Simulation summary

Within optB88-vdW, hexagonal SnRh (space group P6_3/mmc, #194) (remark: without LO-TO splitting) is found to have a highest zone-center phonon frequency of 193 cm⁻¹.